Computed values

compound  theory  remark  push-out rate per path for descending the step at 400 °C [s⁻¹]
a single Cu adatom at a close-packed step, with Ta in every second site of its edge, of Cu(100)  transition-state theory on RPBE with PBEsol's prefactor  the same calculation in r2SCAN+rVV10 missed its lab check on barriers; the added element's arrangement is assumed; the prefactor is assumed, and may be tenfold off; only a scale, as the barrier is under 3 kT  3.1e+11